{"compound": "tetragonal PbSiO4", "space_group": "I-4", "method": "PET-MAD-S 1.6 (machine-learned potential)", "remark": "without LO-TO splitting", "highest phonon wavenumber at q = 0 (without LO–TO splitting) [cm^-1]": 913}
{"compound": "TaCrN2", "space_group": "P3m1", "method": "PET-OMat-S (machine-learned potential)", "remark": "without LO-TO splitting", "highest phonon wavenumber at q = 0 (without LO–TO splitting) [cm^-1]": 570}
{"compound": "rhombohedral Sn4AgAu3", "space_group": "R3", "system": "(0001) biaxial strain, ε = +1%", "method": "GGA-PBE", "cell length a [Å]": 8.842, "c-axis length [Å]": 8.153, "D_calc [g/cm³]": 10.59, "mean nearest-neighbour distance [Å]": 2.902, "min. Ag–1NN distance [Å]": 2.990, "longest Ag–neighbour distance in the first coordination sphere [Å]": 3.120}
{"compound": "hexagonal titanium orthosilicate (TiSiO4)", "space_group": "P-6m2", "system": "uniaxial [1-100] strain of +2%", "method": "PET-OMAD-S (machine-learned potential)", "elastic strain energy [meV per atom]": 1.885, "σ (uniaxial, tension positive) [GPa]": 1.522}
{"compound": "GeBi2SeTe3", "space_group": "R3m", "method": "rev-vdW-DF2", "ΔHf [eV per atom]": -0.04}
{"compound": "monoclinic Al6Cu2Rh", "space_group": "C2/m", "system": "+2% [100] uniaxial strain, lateral dimensions fixed", "method": "GGA-PBE", "calculated energy band gap [eV]": 0.00}
{"compound": "rhombohedral Cu3ScSe3", "space_group": "R-3", "system": "(0001)-plane biaxial strain: +3%, cell clamped out of plane", "method": "GGA-PBEsol", "directionally averaged hole effective mass (harmonic mean) [m₀]": 0.265, "elastic strain energy [meV per atom]": 15.71, "average of the two in-plane principal stresses (tension taken as positive) [GPa]": 4.487}
{"compound": "trigonal AlGa2N3", "space_group": "P3m1", "system": "(0001) biaxial strain, ε = -1%", "method": "GGA-PBEsol", "directionally averaged hole effective mass (harmonic mean) [m₀]": 0.604, "elastic strain energy [meV per atom]": 3.198, "average of the two in-plane principal stresses (tension taken as positive) [GPa]": -4.557}
{"compound": "cubic FeBaO3", "space_group": "Pm-3m", "system": "ferromagnetic", "method": "GGA-PBEsol", "density of states N(E) averaged over approximately EF ± 0.4 eV [states/eV per atom]": 0.243, "DOS spin polarization near EF [%]": -20.72, "maximum site-projected spin moment [Bohr magnetons]": 2.696}
{"compound": "Sc2GeSb2Se7", "space_group": "P-3m1", "system": "-0.75% biaxial strain in the (0001) plane", "method": "LDA", "remark": "doubtful", "effective mass of electrons [m₀]": 0.28}
{"compound": "rhombohedral ZnMgSiGeO6", "space_group": "R3", "system": "(0001)-plane biaxial strain: +3%, cell clamped out of plane", "method": "GGA-PBE", "effective mass of electrons [m₀]": 0.29}
{"compound": "hexagonal WNbS4", "space_group": "P-6m2", "method": "optB88-vdW", "atomic volume [Å³ per atom]": 18.9}